r²SCAN+rVV10//rev-vdW-DF2 gives RuAl(100)-Al surface carrying an atomic N adlayer (slab area 1.07 × 10⁻¹⁴ cm² per cell) (remark: not checked against measurements; lies above a mixture of thinner and denser layers in rev-vdW-DF2) an integral formation energy per adsorbate at 3.7 nm⁻², referred to gaseous N2 of -0.58 eV, an integral formation energy per adsorbate at 5.6 nm⁻², referred to gaseous N2 of -0.67 eV, an integral formation energy per adsorbate at 7.4 nm⁻², referred to gaseous N2 of -0.73 eV and an integral formation energy per adsorbate at 9.3 nm⁻², referred to gaseous N2 of -0.78 eV.